First-principles data

At the transition-state theory on optB88-vdW//r2SCAN+rVV10 level, the reaction [C4H11N]* + HfCl4 → [C4H11N]·HfCl4 at a full inhibitor layer of butylamine (bound by BuNH2 → C4H11N*; 1.7 per nm²), less one molecule per cell, on a-Si<sub>3</sub>N<sub>4</sub> with 4.3 NH<sub>2</sub>/nm² and 4.3 NH/nm² (1.16 nm² surface unit cell, gas-phase pressure of 10 Pa) (remark: not checked against measurements; its edge-sharing tetrahedra may be unusually reactive; one patch of a glass that a learned potential made; the reference layer relaxed to a lower form; the slab has a lower form; with estimated vibrations) shows a log10(k/s⁻¹) from the adsorbed state at 250 °C of -9.1. According to transition-state theory on ωB97M-V//r2SCAN+rVV10, the reaction Mo(cht)(CO)3 → Mo(cht)(CO)2* + CO (Mo(cht)(CO)3 = tricarbonyl(cycloheptatriene)molybdenum) at a full inhibitor layer of acetic acid (bound by AcOH + OH* → C2H3O2* + H2O; 3.4 per nm²) on OH-terminated amorphous SiO<sub>2</sub> (4.1 OH nm⁻²) (1.45 nm² surface unit cell, gas-phase pressure of 10 Pa) (remark: not checked against measurements; a spectator ligand has slipped on or left its metal; a structure isn't fully relaxed; from a constrained structure, not a true saddle; one patch of a glass that a learned potential made; the slab has a lower form; with estimated vibrations) has a log10(k/s⁻¹) from the adsorbed state at 250 °C of -9.3.